Computed values

In the lab, AsGa (F-43m) shows a surface energy of 0.76 J/m² ((110) face, fracture surface energy).
Task: estimate the Tersoff (force field) result for a (11-20)-oriented surface of wurtzite AsGa (12.0 Å film).
Answer: surface energy 0.92 J/m²

Q: What does r2SCAN give for PtRu (space group #12)?
A: The calculated band gap is 0.00 eV.